Formula, Space group, System, Method, Remark, Surface energy per unit area [J/m²]
(100)-oriented IrSi surface, P2₁/c, slab thickness = 4.2 Å, r2SCAN, -, 1.62
ZrNiGe, Pnma, "(001) surface, 14.6 Å film", PBEsol, -, 2.59
(010)-oriented double perovskite MgNd₂TiO₆ surface, -, slab thickness = 8.4 Å, PBEsol, -, 1.14
(101̄1)-oriented AgSnBi surface, R3̄m, slab thickness = 11.5 Å, PBEsol+D3(BJ), doubtful: it includes the strain energy of another functional's geometry, 0.80
ScIrGa, Pnma, "(001) surface, 15.0 Å film", r2SCAN+SOC, doubtful: it includes the strain energy of another functional's geometry, 1.98
HfZr3N4, P4/mmm, "(110) surface, 11.4 Å film", mBEEF, doubtful: it includes the strain energy of another functional's geometry, 1.31
(010)-oriented CN surface, Pnnm, slab thickness = 7.9 Å, r2SCAN+D3(BJ), doubtful: it includes the strain energy of another functional's geometry, 2.44
(101̄1)-oriented Au₄InGa₂ surface, R3̄m, slab thickness = 7.3 Å, MACE-MPA-0 (machine-learned potential), -, 0.46